Simulation summary

Q: What does DFT-r2SCAN give for monoclinic Ti8Si5Ge3 (P2/m) ((001) in-plane biaxial strain of +3%)?
A: The D(E) averaged from about 0.4 eV below to about 0.4 eV above E_F is 0.527 states/eV per atom.

Task: estimate the PBE+D3(BJ) result for trigonal Mo2S3Te (P3m1) ([0001] axis strained uniaxially by +1.5%).
Answer: cell length a 3.230 Å, unit cell dimension c 25.25 Å, ρ 6.051 g/cc, average distance from each atom to its closest neighbor 2.459 Å, minimum first-shell distance around Mo 2.396 Å and longest Mo–X distance (X = first-shell neighbor) 2.706 Å

Q: What does DFT-PBE give for GaInAsSb (Pmm2)?
A: The cell length a is 4.359 Å, the b lattice parameter is 4.391 Å, the unit cell dimension c is 6.214 Å, the ρ is 5.322 g/cc, the average distance from each atom to its closest neighbor is 2.625 Å and the minimum first-shell distance around Ga is 2.571 Å.

Q: What does PET-MAD-S 1.6 (machine-learned potential) give for tetragonal PbHgSTe (P4/mmm)?
A: The ΔE_f is -0.3 eV/atom.

Q: What does DFT-r2SCAN give for tetragonal Ba8Sb4OH2 (I4/mmm)?
A: The V/N is 34 Å³ per atom.

Q: What does SevenNet-l3i5 (machine-learned potential) give for trigonal SnSi5Ge6 (P3m1) ((0001) in-plane biaxial strain of +3%)?
A: The V/N is 24 Å³ per atom.

Task: estimate the PBE+D3(BJ) result for monoclinic SnWS4 (Cm).
Answer: D(E) averaged from about 0.2 eV below to about 0.2 eV above E_F 0.321 states/eV per atom

Q: What does DFT-PBEsol give for a two-dimensional structure of lithium tetrabromoaluminate (LiAlBr4) (lattice fixed to that of LiAlCl4)?
A: The conduction band minimum below the vacuum level is 3.5 eV.